Computed values

When Cu4Zn3Al (space group Im-3m, cubic) is calculated with r²SCAN, from the Fermi surface, the directionally averaged Drude plasma energy is 8.32 eV.
We ran r²SCAN+rVV10 on CsTlIn2Te4 (space group C2/c, monoclinic) and found that its G-modulus is 7 GPa and its elastic modulus is 19 GPa.
When Lu6WO12 (space group R-3, rhombohedral) is calculated with r²SCAN, the BTE-calculated LTC along the a axis at 300 K using r2SCAN is 3.72 W/mK, the κ_ph(300 K) parallel to b from the Peierls–Boltzmann equation at the r²SCAN level is 3.72 W/mK, the phonon thermal conductivity along the c axis at 300 K from r2SCAN Boltzmann transport calculations is 4.86 W/mK, the cutoff MFP giving half of the total lattice thermal conductivity at 300 K by the BTE with the r2SCAN meta-GGA is 53.1 nm, the average lattice thermal conductivity κ_L at 300 K without isotope scattering (Boltzmann transport equation, r2SCAN) is 4.10 W/mK and the fractional four-phonon contribution to the inverse lifetime of heat-carrying phonons at 300 K from Boltzmann transport theory at the r2SCAN level is 12.9 %.
When CdHfN2 (space group R-3m, rhombohedral) (carriers: holes, per-atom: 0.1) is calculated with r²SCAN, the r2SCAN superconducting transition temperature at a doping of 0.1 holes per atom is 0.0 K, the superconducting critical temperature T_c at a hole doping of 0.1 per atom (anisotropic theory, r2SCAN) is 0.1 K, the r2SCAN electron-phonon coupling constant λ at a doping of 0.1 holes per atom is 0.29 and the r2SCAN ω_ln for hole doping of 0.1 per atom is 25.7 meV.
We ran r²SCAN on Cs2PbGe (space group Ibca, orthorhombic) and found that its average volume per atom is 44 Å³ per atom.
We ran r²SCAN+U on Ca2CuTeO6 (space group P-1) and found that its ρ_calc is 5.14 g/cm³ and its ΔE vs. competing phases is 12 meV per atom.
We ran r²SCAN on Mg7In3Si (space group P-6m2, hexagonal) and found that its average volume per atom is 22 Å³ per atom.
When Mg7Cd3Se2S8 (space group P3m1) is calculated with r²SCAN, the total magnetic moment per atom is 0.0 μB per atom.
We ran HSE06 on CuAs2 (space group P21/c) and found that its E_f is 0.0 eV/atom.
We ran AMSET (r²SCAN's bands fitted to HSE06's, with spin-orbit coupling) on CdGeO3 perovskite (space group Pnma, orthorhombic) (temperature: 300, bands: hse06, carriers: electrons, doping: 19) and found that its AMSET-calculated electron mobility μ_e at 300 K is 270 cm²/Vs, its μ_e (AMSET, 300 K, second-best axis) is 269 cm²/Vs, its fraction of electron scattering due to polar phonons in the pure crystal at 300 K is 95 %, its Fröhlich scattering rate for electrons in the pristine material at 300 K is 25.9 per ps, its μ_n from AMSET at 300 K and 10¹⁹ electrons/cm³ is 216 cm²/Vs and its electrical conductivity σ calculated with AMSET for 10¹⁹ cm⁻³ electron doping at 300 K is 345 S/cm.
When YNiAl2 (space group Cmcm, orthorhombic) is calculated with r²SCAN, the average volume per atom is 18 Å³ per atom.
We ran HSE06 on KGa3Al2SnP6 (space group P3m1) and found that its computed smallest valence-to-conduction band separation at the same k-point is 1.34 eV, its ρ_calc is 3.47 g/cm³ and its ΔE vs. competing phases is 24 meV per atom.